Computed values

rutile VO2 (P42/mnm), (100) surface, 11.3 Å film / WC / N(E) within ~0.2 eV of E_F 0.460 states/eV per atom / spin polarisation of the electronic states near the Fermi level 83.86 % / highest spin magnetic moment among all atomic sites 1.229 Bohr magnetons
ZrSi2 (Fddd), (001) surface, 11.2 Å film / DFT-LDA / N(E) within ~0.2 eV of E_F 0.469 states/eV per atom
Nb, (001) film, about 12 Å thick, with Mo for the outermost Nb / DFT-LDA / N(E) within ~0.2 eV of E_F 1.518 states/eV per atom / highest spin magnetic moment among all atomic sites 0.000 Bohr magnetons
Li4RhH4 (lithium rhodium hydride) (I4/m, no. 87) / DFT-LDA / N(E) within ~0.2 eV of E_F 0.137 states/eV per atom
Ta (Im-3m, no. 229), (110) face, 11.6 Å film / DFT-LDA / N(E) within ~0.2 eV of E_F 1.348 states/eV per atom
Co-Pd compound CoPd, (001) thin film, about 9 Å thick ({311} on the underlying cubic axes), with Pt for the outermost Pd / DFT (PBEsol) / N(E) within ~0.2 eV of E_F 1.207 states/eV per atom / spin polarisation of the electronic states near the Fermi level -73.76 % / highest spin magnetic moment among all atomic sites 1.939 Bohr magnetons
TaP4 (tantalum phosphide) (C2/c, no. 15) / DFT (PBEsol) / N(E) within ~0.2 eV of E_F 0.366 states/eV per atom
AgCuNiSn (F-43m) / DFT (PBE) / N(E) within ~0.2 eV of E_F 0.387 states/eV per atom / ⟨v_F⟩ 8.515 10⁵ m/s
ordered MoAs0.5P0.5 (Pmn21, no. 31), (100) face, 9.9 Å film / DFT (r2SCAN) / N(E) within ~0.2 eV of E_F 0.596 states/eV per atom
HfNbSe4 (hafnium niobium selenide) (P2/m, no. 10), isolated sheet, 2 layers / DFT (r2SCAN) (remark: doubtful) / N(E) within ~0.2 eV of E_F 0.419 states/eV per atom
L21 Co2MnSi / DFT (PBE) (remark: doubtful) / N(E) within ~0.2 eV of E_F 0.289 states/eV per atom / spin polarisation of the electronic states near the Fermi level 99.33 %
AgInS2 (P3m1) / DFT-LDA / N(E) within ~0.2 eV of E_F 0.193 states/eV per atom
fcc Ti, (111) face, 4.7 Å film / DFT (PBE) / N(E) within ~0.2 eV of E_F 2.107 states/eV per atom
Li-Ag-In compound Li2AgIn (F-43m, no. 216), (110) face, 6.9 Å film / DFT (r2SCAN) / N(E) within ~0.2 eV of E_F 0.412 states/eV per atom
LuLaTe6 (lutetium lanthanum telluride) (Amm2, no. 38) / PBE+D3(BJ) / N(E) within ~0.2 eV of E_F 0.245 states/eV per atom
Fe-Co-Ni compound Fe2CoNi (Pmmm, no. 47), (110) face, 8.1 Å film / DFT (PBEsol) / N(E) within ~0.2 eV of E_F 1.090 states/eV per atom / spin polarisation of the electronic states near the Fermi level -59.68 % / highest spin magnetic moment among all atomic sites 2.722 Bohr magnetons
B2 CoFe (Pm-3m, no. 221) / DFT (r2SCAN) / N(E) within ~0.2 eV of E_F 0.352 states/eV per atom / ⟨v_F⟩ 5.857 10⁵ m/s / spin polarisation of the electronic states near the Fermi level -20.25 % / highest spin magnetic moment among all atomic sites 3.063 Bohr magnetons [observed: ordered moment = 2.8 μB (for Fe, ordered alloy, approximate, neutron diffraction and magnetization)]
beta-NiMn, (110) face, 12.2 Å film / DFT (PBEsol) / N(E) within ~0.2 eV of E_F 0.659 states/eV per atom / spin polarisation of the electronic states near the Fermi level -29.11 % / highest spin magnetic moment among all atomic sites 3.570 Bohr magnetons
TaGe2 (tantalum germanide), (0001) thin film, about 11 Å thick, with As for the outermost Ge / DFT (PBEsol) / N(E) within ~0.2 eV of E_F 0.331 states/eV per atom
TaVH (tantalum vanadium hydride) (Cm, no. 8) / WC / N(E) within ~0.2 eV of E_F 0.608 states/eV per atom / ⟨v_F⟩ 4.575 10⁵ m/s
Ni-Ru compound NiRu (P4/mmm, no. 123), (110) face, 9.0 Å film / DFT (PBEsol) / N(E) within ~0.2 eV of E_F 1.540 states/eV per atom
TiWC2 (titanium tungsten carbide) (R-3m, no. 166), (11-20) face, 7.6 Å film / DFT-LDA / N(E) within ~0.2 eV of E_F 0.512 states/eV per atom
Si2CGe (Cm, no. 8), (010) face, 5.1 Å film / DFT (PBEsol) / N(E) within ~0.2 eV of E_F 0.396 states/eV per atom
PtPd3Ni2Si3 (platinum palladium nickel silicide) (Amm2, no. 38), (010) face, 5.3 Å film / DFT (PBEsol) / N(E) within ~0.2 eV of E_F 0.368 states/eV per atom